Crystal & Symmetry & System & Functional & Remark & Result \\
\hline
cubic ordered Mg$_{0.25}$Zn$_{0.75}$Se & P$\bar{4}$3m, no. 215 & Se-site As, alloy with an ordered atomic arrangement & r²SCAN & this charge state isn't settled & Bader charge of the As atom (defect charge +1) -0.64 e \\
H-terminated GaN(0001) & - & neutral As atom on N's site, 75% H coverage of the top-layer atoms, lateral cell area 1.05 nm² & r²SCAN+rVV10 & includes a rearrangement of the surface & Bader charge of the As atom (in the fourth atomic layer) -1.08 e \\